4H-silicon carbide (space group P6_3mc, no. 186), interstitial Fe atom, 4H polytype, charge -1, spin 1/2, about C1 symmetry, nucleus: C with 4 Si at 1.79 to 1.98 Å and 1 Fe at 2.00 Å, 2.0 Å from the atom with the most spin | HSE | ¹³C isotropic hyperfine parameter a_iso -7.62 MHz | dipolar ¹³C hyperfine coupling constant T (A∥ = a_iso + 2T) 2.22 MHz | net spin within the atom's Voronoi cell 0.016 electrons | l = 0 projected spin population in the atom's PAW sphere -0.001 electrons | p-orbital spin population in the atom's PAW sphere 0.011 electrons